[B3LYP-D4/C-PCM] second TS in the aqueous Cd-Te bond-breaking reaction between H3PO4 and the Cd(OH)(H2O)2-TeH cluster model of CdTe, 3 further explicit waters, etchant at 1 mol/L, a path on which the metal first binds the new group; at this point: Cd-O forms and Cd-Te breaks: distance between the central Cd and the leaving Te = 3.530 Å, abs(ν_imag) = 60 cm⁻¹, Cd···O distance for the bond being formed = 2.373 Å, angle of the bond being formed to the leaving-group bond = 69 degrees